Simulation summary

According to DFT-r2SCAN, magnesium incorporated on the aluminum sublattice in rhombohedral LaAlO3 (R-3c, no. 167) has a magnesium Bader net charge at a total defect charge of -1 of 1.74 e. According to r2SCAN molecular dynamics, one impact of a neutral 15 eV Ar atom on monolayer of WSe2 (incident along the normal, aimed at a point 0.1 Å from the highest W atom, on a line that passes 1.84 Å from Se at the top and 1.87 Å from Se at the top, slab at 0 K, depths below the host's highest atom, negative above it) (remark: one trajectory, not a mean) has a depth coordinate of the projectile at time 65 fs of -1.23 Å, a depth coordinate of the projectile at time 79.5 fs of -1.89 Å, a depth coordinate of the projectile at time 92.7 fs of -2.54 Å and a depth coordinate of the projectile at time 105.7 fs of -3.19 Å.